First-principles data

tetragonal tungsten silicide [I4/mmm, #139] / r2SCAN meta-GGA / electron-phonon coupling parameter λ_ep: 0.08 / percentage of the electron-phonon coupling constant λ from the three lowest branches: 52 % / superconducting critical temperature T_c: 0.00 K / anisotropic superconducting transition temperature: 0.00 K / phonon-enhanced Sommerfeld coefficient: 0.49 mJ/(K² mol of formula units) / sum of the spin-up and spin-down DOS at the Fermi energy: 0.06 per eV per atom
monoclinic Yb2LiCl5 [C2/c, #15] / r2SCAN meta-GGA / centre of the most intense infrared absorption band: 197 cm-1 / integrated molar absorption coefficient of the strongest IR band: 183 km/mol / sum of infrared (IR) band intensities: 1439 km/mol / maximum polar-mode LO frequency ω_LO: 340 cm-1
trigonal Pt2TlSe3 [P-3m1, #164] / r2SCAN meta-GGA / theoretical minimum direct band gap: 0.84 eV / theoretical band gap with SOC: 0.67 eV
monoclinic LHO [P21, #4] / r2SCAN meta-GGA / mean atomic volume: 14.2 Å3/atom
orthorhombic Mg2OSe [Pmmn, #59] / r2SCAN meta-GGA / NN Mg–O separation: 2.04 angstrom / NN Mg–Se separation: 2.72 angstrom
orthorhombic IrSnCuS4 [Imma, #74], electrons as charge carriers / r2SCAN+SOC (remark: The undoped crystal's own electrons and holes change the coefficient by 10 μV/K or more up to 10¹⁸ per cm³ at 900 K, and the second set's often at heavier doping and lower temperature too. Those values hang on the gap, and on giving electrons and holes the same relaxation time. r2SCAN usually makes a gap too narrow. HSE06 gives these bands a gap of 1.54 eV) / S at carrier concentration 1e+18 cm⁻³ and T = 600 K: -502 μV/K / S at carrier concentration 1e+19 cm⁻³ and T = 600 K: -307 μV/K / S at carrier concentration 1e+20 cm⁻³ and T = 600 K: -143 μV/K / S at carrier concentration 1e+21 cm⁻³ and T = 600 K: -84 μV/K
trigonal Mo2FeKO8 [P-3m1, #164] / r2SCAN+U / mean atomic volume: 16.5 Å3/atom
orthorhombic CrTaP [Pnma, #62] / r2SCAN meta-GGA / u_rms(P) along a at 298 K: 0.057 angstrom / P rms displacement from equilibrium along b, ⟨u_b²⟩^(1/2), at 298 K: 0.054 angstrom / u_rms of P along c at 298 K: 0.060 angstrom